Simulation summary

We ran r2SCAN on amorphous Co72P17Nb6C5 (remark: a learned potential made the glass) and found that its harmonic specific heat at 100 K is 0.224 kJ/(kg K), its harmonic specific heat at 150 K is 0.312 kJ/(kg K), its harmonic specific heat at 200 K is 0.362 kJ/(kg K), its harmonic specific heat at 250 K is 0.391 kJ/(kg K), its harmonic specific heat at room temperature is 0.410 kJ/(kg K) and its harmonic specific heat at 400 K is 0.431 kJ/(kg K).
When a-Sn0.58Ga0.3W0.12O1.97 is calculated with r2SCAN+rVV10 (remark: a learned potential made the glass), the harmonic specific heat at 500 K is 0.456 kJ/(kg K) and the harmonic specific heat at 600 K is 0.473 kJ/(kg K).